DFT results

formula  space group  system  method  density of states within about 0.2 eV of the Fermi energy [states/eV per atom]
Li2PtAl  F-43m  (110) surface, 12.7 Å film  HSE12s  0.337
(1 1 0)-oriented Y₃Zn₂Ga surface  P4/mmm  7.5 Å film  HSE06  0.598
(1 0 1)-oriented Zr₄CuGa surface  P4/mcc  4.1 Å film  HSEsol  0.813
(1 1 0)-oriented Pd₅Ag₃ surface  Fmmm  4.5 Å film  PBEsol  0.998
(1 1 0)-oriented BaAg₃Sb₂ surface  C2/m  13.2 Å film  HSE06  0.120
(11-20)-oriented Be₂Zr surface  P6/mmm  9.5 Å film  HISS  0.695
TiVMoCo  P4mm  (110) surface, 4.3 Å film  HSE06  0.620
(1 1 0)-oriented PtAl₃ surface  Pnma  7.6 Å film  LDA  0.395